First-principles data

Task: estimate the phonons at Γ and the response to a field (r²SCAN) result for In16O17 (space group Amm2, orthorhombic).
Answer: low-frequency dielectric constant used as input to AMSET 10.5 and effective POP energy 60 meV

Task: estimate the phonons at Γ and the response to a field (r²SCAN+rVV10) result for Cu3AsS3 (space group R3c, rhombohedral) (temperature: 600, bands: hse06, carriers: electrons, doping: 19).
Answer: low-frequency dielectric constant used as input to AMSET 11.6 and effective POP energy 17 meV

Task: estimate the phonons at Γ and the response to a field (r²SCAN) result for Cu4MgNb2Te8 (space group C2, monoclinic) (temperature: 600, bands: hse06, carriers: holes, doping: 19).
Answer: low-frequency dielectric constant used as input to AMSET 8.4 and effective POP energy 18 meV

Task: estimate the phonons at Γ and the response to a field (r²SCAN) result for CuAs2 (space group P21/c, monoclinic) (temperature: 600, bands: hse06, carriers: electrons, doping: 19).
Answer: low-frequency dielectric constant used as input to AMSET 20.2 and effective POP energy 18 meV

Task: estimate the phonons at Γ and the response to a field (r²SCAN+rVV10) result for CsNa2Sn3Sb3 (space group P3m1, trigonal) (temperature: 600, bands: hse06, carriers: electrons, doping: 19).
Answer: low-frequency dielectric constant used as input to AMSET 14.0 and effective POP energy 15 meV

Q: What does phonons at Γ and the response to a field (r²SCAN) give for BiSbTe4 (space group P3m1, trigonal) (temperature: 600, bands: hse06, carriers: holes, doping: 19)?
A: The low-frequency dielectric constant used as input to AMSET is 93.3 and the effective POP energy is 17 meV.

Task: estimate the phonons at Γ and the response to a field (r²SCAN) result for SnS2 (space group Fd-3m, cubic).
Answer: low-frequency dielectric constant used as input to AMSET 12.6 and effective POP energy 33 meV

Task: estimate the phonons at Γ and the response to a field (r²SCAN) result for Cu3TaTe2Se2 (space group F-43m, cubic) (temperature: 900, bands: hse06, carriers: electrons, doping: 19).
Answer: low-frequency dielectric constant used as input to AMSET 7.8 and effective POP energy 24 meV

Task: estimate the phonons at Γ and the response to a field (r²SCAN) result for ordered Mg0.5Hg0.5As4 (space group P21, monoclinic) (temperature: 600, bands: hse06, carriers: electrons, doping: 19).
Answer: low-frequency dielectric constant used as input to AMSET 22.2 and effective POP energy 9 meV

Task: estimate the phonons at Γ and the response to a field (r²SCAN+U) result for CsCu3O2 (space group P-3m1) (temperature: 900, bands: hse06, carriers: electrons, doping: 19).
Answer: low-frequency dielectric constant used as input to AMSET 7.7 and effective POP energy 11 meV

Q: What does phonons at Γ and the response to a field (r²SCAN+U+rVV10) give for CuGaCl4 (space group P-42c) (temperature: 300, bands: hse06, carriers: electrons, doping: 19)?
A: The low-frequency dielectric constant used as input to AMSET is 4.8 and the effective POP energy is 22 meV.

Task: estimate the phonons at Γ and the response to a field (r²SCAN+rVV10) result for BaSe2 (space group C2221, orthorhombic) (temperature: 600, bands: hse06, carriers: electrons, doping: 19).
Answer: low-frequency dielectric constant used as input to AMSET 10.8 and effective POP energy 16 meV